## BeAl2SnN4 (#121), (110) facet
r²SCAN results
E_surf: 2.22 J/m²

## Na3H5Se4O16 (#2)
HSE06 results
calculated energy band gap: 5.89 eV

## franklinite (ZnFe2O4), ion: H, by: interstitial, directions: 3
HSE06 (on a learned potential's structures, which DFT didn't relax again where its forces were small, with any size correction from that potential's own relaxations, and in HSE06's lattice) results
HSE06 hydrogen interstitial migration energy for three-dimensional diffusion: 0.41 eV

## HfSiO4 (#141)
G₀W₀@r²SCAN (with r²SCAN's spin-orbit coupling added) results
calculated energy difference between the lowest direct and fundamental quasiparticle gaps (G₀W₀ including spin–orbit coupling): 0.38 eV

## CaZrN2 (R-3m)
r²SCAN results
average volume per atom: 13.3 Å3/atom

## KLa6Hf10Se6S20 (C2/m)
r²SCAN results
mass density: 5.81 g/cc
signed distance to the hull of all other phases (positive above): 1 meV per atom
crystal binding energy relative to isolated atoms: 5.79 eV atom⁻¹
density of states at the Fermi level: 0.30 per eV per atom

## Mn5Co6Si (#71)
r²SCAN results
shear modulus: 128 GPa
Young's modulus E: 321 GPa

## Ba3Si2O7 (#167)
HSE06 results
calculated energy band gap: 3.66 eV

## CsSnTe2 (#12)
r²SCAN+rVV10 results
average volume per atom: 42.8 Å3/atom

## Ga2S3 (#185)
r²SCAN+rVV10 results
effective hole mass m_h* along the direction of smallest mass: 0.57 mₑ
magnitude of the exchange splitting of the valence band edge: 0.00 eV
energy separation between the highest and second-highest valence bands at the VBM k-point: 0.07 eV

## RbMg2AsI2 (P-4m2)
HSE06 results
calculated minimum direct energy gap: 2.71 eV

## SiAsSe (#52)
r²SCAN+rVV10 results
mass density: 4.10 g/cc
signed distance to the hull of all other phases (positive above): -8 meV per atom
crystal binding energy relative to isolated atoms: 3.84 eV atom⁻¹

## La5Ge2Se2 (P-3m1)
r²SCAN+D4 results
remark: the magnetic order is undecided
largest local moment: 0.17 μB
magnetic polarization J: 0.07 T
unsigned degree of spin polarisation at E_F: 30 %

## ScAu2 (I4/mmm), (110) surface
r²SCAN results
E_surf: 1.20 J/m²

## Mg2C (#225)
a search for surface states (r²SCAN) results
calculated extent of unoccupied surface states into the band gap: 0.00 eV
calculated extent of occupied surface states into the band gap: 0.04 eV
calculated energy range of the band gap covered by surface states: 0.04 eV

## Sc4Sb2N3 (#164), (0001) facet
r²SCAN results
E_surf: 0.05 J/m²

## InAlP2 (F-43m)
r²SCAN+rVV10 results
⟨γ⟩_Wulff: 0.97 J/m²
equilibrium crystal shape (ECS) flatness: 1
elongation of the equilibrium morphology: 1
degree of sphericity of the equilibrium crystal habit: 0.92
E_f of a 5 nm nanoparticle: -0.334 eV atom⁻¹

## GaTa3Se6 (#182), (0001) facet
r²SCAN results
E_surf: 0.06 J/m²

## Tl2NbV5O16 (#2)
r²SCAN results
net magnetization: 0.00 Bohr magnetons per atom

## Ba3ZnO (#62)
r²SCAN results
ΔE_f: -1.17 eV atom⁻¹

## HfTaN (#129)
r²SCAN results
bulk modulus: 236 GPa

## Ba7Cd2Te8 (#166)
r²SCAN+rVV10 results
shear modulus: 16 GPa
Young's modulus E: 41 GPa

## Sc5Zr2Ta3Os10 (I4/mmm), (112) surface
r²SCAN results
workfunction: 3.65 eV

## Ta2GeC (#194)
r²SCAN results
average volume per atom: 14.1 Å3/atom